DFT results

According to RPBE, grain boundary diffusion of As along the Σ5 (310)[001] symmetric tilt grain boundary in fcc Cu (remark: the same calculation in r2SCAN missed its lab check) has a segregation energy, E_seg, with respect to the most stable bulk site in Cu (negative for attraction) of -0.52 eV.